[HSE] orthorhombic WP2, Sr-on-W substitution, 1 in 12: substitution energy = 3.76 eV